The reaction SbH* → Sb* + H* (decomposition of an adsorbed fragment; the group's H moves to a surface Si atom that is two bonds from its site) bridging the two atoms of one dimer (Si and Si) on otherwise clean Si(001)-2×1 (2.36 nm² cell) was studied in r2SCAN+rVV10, where its ZPE correction to Ea equals -0.05 eV and its ΔZPE of reaction equals 0.04 eV.
The reaction O-H* + O-Sn(NMe2)3* → (O)2Sn(NMe2)2* + HNMe2 (later ligand exchange; following O-H* + Sn(NMe2)4 → O-Sn(NMe2)3* + HNMe2; the grafted Sn is bonded to one O of the surface) on amorphous SiO2 with 4.1×10¹⁴ OH/cm² (surface supercell of 1.45 nm²) was studied in r2SCAN+rVV10 (remark: one patch of a glass that a learned potential made), where its ZPE correction to Ea equals 0.00 eV and its zero-point energy correction to the reaction energy to the separated products equals -0.01 eV.
The etch step (*Si)GeCl3 + *Si-Cl → *Si-*Si + GeCl4(g), where the two that stay were already bonded before the step (GeCl4 leaving, with a neighbour's Cl; once the site has reacted with 2 Cl2) on (100)-(2×1) Si0.5Ge0.5 with one Cl on each dimer atom (initial first coordination shell of one Ge: Cl at 2.17, 2.17, 2.17 Å and Si at 2.52 Å, in-plane cell area 1.22 nm²) was studied in r2SCAN+rVV10 (remark: includes the strain of a crowded layer; one random arrangement of the alloy), where its ZPVE correction to the reaction barrier equals -0.06 eV and its zero-point correction to the reaction energy to the separated products equals -0.05 eV.